crystal	space group	system	functional	remark	threshold defect concentration (lowering the lattice thermal conductivity at 300 K by 10%) [cm⁻³]	threshold defect concentration (lowering the lattice thermal conductivity at 300 K by 50%) [cm⁻³]
3C-SiC	#216	F-on-C substitution (F_C), +2 charge state with 1 unpaired e⁻, excluding scattering by free carriers	PBEsol (partly with r2SCAN force constants) + T-matrix and Boltzmann transport	the same calculation in r2SCAN missed its lab check on dopants that give free carriers; the defect's scattering is probably a little low; leaves out scattering by the defect's spin or reorientation; may not be converged in the phonon mesh; from a small supercell, whose images affect the defect strongly; rough, as an atom is too loosely held to be harmonic	3.6e+18	5.3e+19